DFT results

| crystal | symmetry | method | mixing enthalpy with respect to Cmc21 SiS and Cmc21 GeS [meV per atom] | ω_max(Γ) of the simulation cell [1/cm] |
|---|---|---|---|---|
| ordered Si0.5Ge0.5S | Cm | LDA | 10.50 | 546.5 |